BSe (space group Fm-3m)
functional: hybrid DFT (HSE06)
remark: doubtful: it includes the strain energy of another functional's geometry
energy of formation: 1.03 eV/atom

YRu2AlSi (space group I4mm)
functional: hybrid DFT (HSE06)
remark: doubtful: it includes the strain energy of another functional's geometry
energy of formation: -0.86 eV/atom

MgZr2Sn (space group I4/mmm)
functional: DFT (LDA)
energy of formation: -0.39 eV/atom

TaAgAl (space group Imma)
functional: PET-OMat-S (machine-learned potential)
energy of formation: 0.02 eV/atom

Ca₃NAs (space group No. 194)
functional: hybrid DFT (HSE06)
energy of formation: -1.03 eV/atom

CsNa2TaS4 (space group I-42m)
functional: DFT (PBEsol)
energy of formation: -1.19 eV/atom

In3Ga3S3TeSe2 (space group P31m)
functional: vdW-DF3-opt1
energy of formation: -0.50 eV/atom

Al3AsSb2 (space group P-4m2)
functional: hybrid DFT (HSE06)
remark: doubtful: it includes the strain energy of another functional's geometry
energy of formation: -0.37 eV/atom